At the r2SCAN level, Ca3Ni4Al2 [C2/m] shows a hyperbolic window width of 0.00 eV and an avg. Im ε_inter for λ from 800 to 2500 nm of 28.
According to r2SCAN+rVV10, Sr₄LaY₃Te₈ [R3̄m] has a hyperbolic window width of 0.00 eV and an avg. Im ε_inter for λ from 800 to 2500 nm of 3.2.
At the r2SCAN level, Y₅ScRh₆ [Cmmm] shows a hyperbolic window width of 0.00 eV and an avg. Im ε_inter for λ from 800 to 2500 nm of 33.
At the r2SCAN level, CaIn₂Sn₂ [Cmcm] shows a hyperbolic window width of 0.00 eV and an avg. Im ε_inter for λ from 800 to 2500 nm of 77.
At the r2SCAN level, LaPdPt₂Ga₂ [P3̄m1] shows a hyperbolic window width of 0.00 eV and an avg. Im ε_inter for λ from 800 to 2500 nm of 41.
According to r2SCAN, Sr₂AgGa₄Sn₃ [P4̄m2] has a hyperbolic window width of 0.21 eV and an avg. Im ε_inter for λ from 800 to 2500 nm of 33.
According to r2SCAN, Ca₃Ir₃Ge₈ [C2/m] has a hyperbolic window width of 0.00 eV and an avg. Im ε_inter for λ from 800 to 2500 nm of 47.
According to r2SCAN, CaCu₈Zn₃ [P3m1] has a hyperbolic window width of 0.00 eV and an avg. Im ε_inter for λ from 800 to 2500 nm of 64.
At the r2SCAN level, ScIn₄ [I4/m] shows a hyperbolic window width of 0.00 eV and an avg. Im ε_inter for λ from 800 to 2500 nm of 62.
According to r2SCAN, Sc₆PSe₃S₂ [C2/m] has a hyperbolic window width of 0.39 eV and an avg. Im ε_inter for λ from 800 to 2500 nm of 17.
At the r2SCAN level, DyZn₃ [Pnma] shows a hyperbolic window width of 0.00 eV and an avg. Im ε_inter for λ from 800 to 2500 nm of 39.
According to r2SCAN, Pd₅Pt [Cmmm] has a hyperbolic window width of 0.00 eV and an avg. Im ε_inter for λ from 800 to 2500 nm of 46.